When a (10-10) film of SnCu (about 11 Å thick, with Bi for the outermost Sn) is calculated with r2SCAN+rVV10, the WF is 4.3 eV.

We ran DFT (PBEsol) on the Cu2ZrP2(0001) surface (space group No. 164) (slab thickness = 6.1 Å) and found that its WF is 4.4 eV.

When a (100) slab of Hf2Pd (~8 Å thick) is calculated with DFT (PBE), the WF is 3.2 eV.

When the BeNi3Al2(010) surface (space group No. 65) (slab thickness = 18.0 Å) is calculated with PW91, the WF is 4.5 eV.

When a (100) film of PdNiInSb (about 7 Å thick (on the ordered crystal's own axes), with Au for the outermost In) is calculated with DFT (r2SCAN), the WF is 4.6 eV.

We ran DFT (PBE) on the rock-salt PbSe(110) surface (space group No. 225) (slab thickness = 6.5 Å) and found that its WF is 4.4 eV.

We ran rev-vdW-DF2 on a sheet of Ge2BiSb3Te8 (space group Pm) (2 layers) (remark: doubtful) and found that its WF is 5.4 eV.

We ran DFT (PBEsol) on a (100) slab of TiSi (~10 Å thick) and found that its WF is 3.0 eV.

We ran vdW-DF on the MoSiC2(11-20) surface (space group No. 156) (slab thickness = 7.8 Å) and found that its WF is 4.6 eV.

When the (010) surface of PtZnGa8 (space group C222) (11.5 Å film) is calculated with DFT (PBE), the WF is 4.0 eV.

When a two-dimensional crystal of LaI2 (space group No. 139) (3-layer slab) is calculated with PBEsol+D3(BJ), the WF is 3.9 eV.

When the rutile IrO2(100) surface (slab thickness = 9.1 Å) is calculated with DFT (PBE), the WF is 6.3 eV.